Calculations on the gas-phase reaction AlH3(NMe3) + HF → AlH2F(NMe3) + H2 with PBE0-D3(BJ) yield a reaction enthalpy at 298 K of -172.6 kJ/mol and a reaction entropy at 298 K and 1 bar of -15 J/(mol K).

Calculations on the gas-phase reaction SbH2(NHtBu) → SbH2(NH2) + Me2C=CH2 with ωB97M(2)//PBE0-D3(BJ) (remark: not checked against measurements) yield a reaction enthalpy at 298 K of 69.1 kJ/mol.

With RPBE//PBE0-D3(BJ), we obtain for the gas-phase reaction MoO2F → MoO2 + F a reaction enthalpy at 298 K of 561.7 kJ/mol.

With ωB97M-V//PBE0-D3(BJ), we obtain for the gas-phase reaction BMe2(nBu) → BHMe2 + C4H8 (C4H8: 1-butene) (remark: not checked against measurements) a reaction enthalpy at 298 K of 129.3 kJ/mol, a Gibbs energy of reaction at 298 K and 1 bar of 81 kJ/mol, a Gibbs energy of reaction at 500 K and 1 bar of 46 kJ/mol and a Gibbs energy of reaction at 700 K and 1 bar of 11 kJ/mol.

Calculations on the gas-phase reaction Ni(CH2CHCH2)Cp → NiCp + CH2CHCH2 with RPBE//PBE0-D3(BJ) (remark: not checked against measurements) yield a reaction enthalpy at 298 K of 299.6 kJ/mol.

Calculations on the oxidative addition IrH(CO)₃(g) + HCl(g) → IrH₂Cl(CO)₃(g) with CCSD(T)//ωB97X-D3(BJ) (remark: the same calculation in ωB97M-V missed its lab check on transition metals' reaction enthalpies) yield a reaction enthalpy at 298 K of -86.4 kJ/mol.

With ωB97M-V//ωB97X-D3(BJ), we obtain for the gas-phase ligand exchange Ru(dmpd)2 + AlH3 → RuH(dmpd) + AlH2(dmpd) (dmpd: 2,4-dimethylpentadienyl) (remark: not checked against measurements) a reaction enthalpy at 298 K of 175.5 kJ/mol, a Gibbs energy of reaction at 100 °C and 1 bar of 147.3 kJ/mol, a Gibbs energy of reaction at 200 °C and 1 bar of 139.9 kJ/mol, a Gibbs energy of reaction at 300 °C and 1 bar of 132.4 kJ/mol and a Gibbs energy of reaction at 400 °C and 1 bar of 125.0 kJ/mol.

Calculations on the exchange reaction RhF₆(g) + AlH(CH₃)₂(g) → RhHF₅(g) + Al(CH₃)₂F(g) with r2SCAN-D4//ωB97X-D3(BJ) (remark: not checked against measurements; a species has a lower, rearranged form) yield a reaction enthalpy at 298 K of -216.7 kJ/mol.

With ωB97M-V//PBE0-D3(BJ), we obtain for the gas-phase reaction Ru(EtCp)(dmpd) + HF → Ru(EtCp)F + Hdmpd (dmpd: 2,4-dimethylpentadienyl) (remark: not checked against measurements; unsure, as CCSD(T) disagrees) a reaction enthalpy at 298 K of 161.2 kJ/mol, a Gibbs energy of reaction at 298 K and 1 bar of 133 kJ/mol, a Gibbs energy of reaction at 500 K and 1 bar of 116 kJ/mol and a Gibbs energy of reaction at 700 K and 1 bar of 100 kJ/mol.

With ωB97M-V//PBE0-D3(BJ), we obtain for the gas-phase reaction MoCp2H2 + H2 → MoCpH3 + CpH (remark: not checked against measurements; unsure, as CCSD(T) disagrees; a ground state's spin is unsure) a reaction enthalpy at 298 K of 318.2 kJ/mol, a Gibbs energy of reaction at 298 K and 1 bar of 286 kJ/mol, a Gibbs energy of reaction at 500 K and 1 bar of 265 kJ/mol and a Gibbs energy of reaction at 700 K and 1 bar of 244 kJ/mol.

With CCSD(T)//PBE0-D3(BJ), we obtain for the gas-phase reaction SiBrCl3 → SiCl3 + Br a reaction enthalpy at 298 K of 381.8 kJ/mol.

Calculations on the gas-phase reaction AlH2(EtCp) → AlH + EtCpH (EtCpH: 1-ethylcyclopentadiene) with optB88-vdW//PBE0-D3(BJ) (remark: not checked against measurements) yield a reaction enthalpy at 298 K of 189.9 kJ/mol.

With r2SCAN-D4//PBE0-D3(BJ), we obtain for the gas-phase reaction Ta(NtBu)(OiPr)3 → Ta(NtBu)(OH)(OiPr)2 + propene (remark: not checked against measurements) a reaction enthalpy at 298 K of 76.8 kJ/mol.

With RPBE//PBE0-D3(BJ), we obtain for the gas-phase reaction CH3CH(CH3)CHC(CH3)CH3 → CH3C(CH3)CHC(CH3)CH3 + H (remark: not checked against measurements) a reaction enthalpy at 298 K of 318.7 kJ/mol.

Calculations on the gas-phase reaction MoOCl4 + HF → MoOFCl3 + HCl with ωB97M(2)//PBE0-D3(BJ) (remark: not checked against measurements) yield a reaction enthalpy at 298 K of -10.6 kJ/mol.

With CCSD(T)//PBE0-D3(BJ), we obtain for the gas-phase reaction AsH2(NHtBu) → AsH + tBuNH2 (remark: not checked against measurements) a reaction enthalpy at 298 K of 115.6 kJ/mol.

With ωB97M-V//PBE0-D3(BJ) in PySCF, we obtain for the gas-phase reaction SiH3(NEt2) → SiH4 + EtN=CHMe (remark: not checked against measurements) a reaction enthalpy at 298 K of 113.9 kJ/mol.

Calculations on the protolytic elimination of CH₃OH from Hf(CH₃O)₄ + HCl to form Hf(CH₃O)₃Cl in the gas phase with CCSD(T)//ωB97X-D3(BJ) (remark: the same calculation in ωB97M-V missed its lab check on transition metals' reaction enthalpies) yield a reaction enthalpy at 298 K of -34.0 kJ/mol.

Calculations on the gas-phase ligand exchange CuCl + SiH3N(CH3)2 → Cu(N(CH3)2) + SiH3Cl with ωB97M-V//ωB97X-D3(BJ) (remark: not checked against measurements) yield a reaction enthalpy at 298 K of 112.4 kJ/mol, a Gibbs energy of reaction at 100 °C and 1 bar of 111.1 kJ/mol, a Gibbs energy of reaction at 200 °C and 1 bar of 110.6 kJ/mol, a Gibbs energy of reaction at 300 °C and 1 bar of 110.1 kJ/mol and a Gibbs energy of reaction at 400 °C and 1 bar of 109.7 kJ/mol.

With ωB97M-V//PBE0-D3(BJ), we obtain for the gas-phase reaction Sb(NEtMe)3 → SbH(NEtMe)2 + MeN=CHMe (remark: not checked against measurements) a reaction enthalpy at 298 K of 88.9 kJ/mol, a Gibbs energy of reaction at 298 K and 1 bar of 33 kJ/mol, a Gibbs energy of reaction at 500 K and 1 bar of -7 kJ/mol and a Gibbs energy of reaction at 700 K and 1 bar of -47 kJ/mol.

Calculations on the gas-phase reaction MoCl5 + Si(NH2)(OSiH3)3 → Mo(NH2)Cl4 + SiCl(OSiH3)3 (second reactant: a molecular model of an amino group on oxide; surface modeled: silicon oxynitride) with r2SCAN-D4//ωB97X-D3(BJ) (remark: not checked against measurements) yield a reaction enthalpy at 298 K of -51.0 kJ/mol.

Calculations on the gas-phase reaction Al(CH3O)(CH3)2 → AlH(CH3)2 + HCHO with r2SCAN+rVV10//PBE0-D3(BJ) (remark: the same calculation in ωB97M-V missed its lab check) yield a reaction enthalpy at 298 K of 236.9 kJ/mol.

Calculations on the gas-phase reaction Hf(OMe)3(OEt) → Hf(OH)(OMe)3 + C2H4 with PBE0-D3(BJ) (remark: not checked against measurements) yield a reaction enthalpy at 298 K of 75.0 kJ/mol and a reaction entropy at 298 K and 1 bar of 174 J/(mol K).

Calculations on the gas-phase reaction Si3H8 → SiH3SiH + SiH4 with optB88-vdW//PBE0-D3(BJ) yield a reaction enthalpy at 298 K of 221.4 kJ/mol.

With PBE0-D3(BJ), we obtain for the gas-phase reaction LaCp3 + H2O → LaCp2(OH) + CpH (remark: not checked against measurements) a reaction enthalpy at 298 K of 53.4 kJ/mol and a reaction entropy at 298 K and 1 bar of 66 J/(mol K).

With PW6B95-D3(BJ)//ωB97X-D3(BJ), we obtain for the gas-phase abstraction SiH3CH3 + Br → SiH2CH3 + HBr a reaction enthalpy at 298 K of 21.8 kJ/mol.

With r2SCAN-D4//PBE0-D3(BJ), we obtain for the gas-phase reaction V(iBu)4 → VH(iBu)3 + Me2C=CH2 (remark: not checked against measurements) a reaction enthalpy at 298 K of 106.7 kJ/mol.

With ωB97M(2)//PBE0-D3(BJ), we obtain for the gas-phase reaction GeMe3(O2CH) → GeHMe3 + CO2 (remark: not checked against measurements) a reaction enthalpy at 298 K of 39.1 kJ/mol.

With ωB97M-V//PBE0-D3(BJ), we obtain for the gas-phase reaction Al(CH3CH(CH2)CH3)2F → AlH(CH3CH(CH2)CH3)F + CH3C(CH2)CH3 (remark: this method missed its lab check) a reaction enthalpy at 298 K of 107.9 kJ/mol.

Calculations on the gas-phase reaction HfI4 + SiF(OSiH3)3 → HfFI3 + SiI(OSiH3)3 (second reactant: a molecular model of a fluoride; surface modeled: silica) with PW6B95-D3(BJ)//ωB97X-D3(BJ) (remark: not checked against measurements) yield a reaction enthalpy at 298 K of 41.1 kJ/mol.

Calculations on the gas-phase reaction Ni(dmap)2 → Ni(dmap)(CH3) + CH3N(CH3)CH2CHO (dmap: 1-dimethylamino-2-propoxide) with r2SCAN+rVV10//PBE0-D3(BJ) (remark: not checked against measurements; a ground state's spin is unsure) yield a reaction enthalpy at 298 K of 253.0 kJ/mol.

With ωB97M(2)//PBE0-D3(BJ), we obtain for the gas-phase reaction As(NEt2)3 → AsH(NEt2)2 + EtN=CHMe (remark: not checked against measurements) a reaction enthalpy at 298 K of 79.6 kJ/mol.